[r2SCAN molecular dynamics] Ru(0001), with a quarter layer of O in hcp hollows (2×2), recoil ejection of Ru from the surface, Ru launched straight out along the surface normal, E_recoil = 8.108 eV, 9×Ru-Ru bonds, 1.23 Å under the highest atom, A = 1.01 nm², T = 0 K, one run: restoring force F acting on the recoiling Ru atom at 142.87 fs = 0.63 eV/Å, restoring force F acting on the recoiling Ru atom at 181.87 fs = 0.28 eV/Å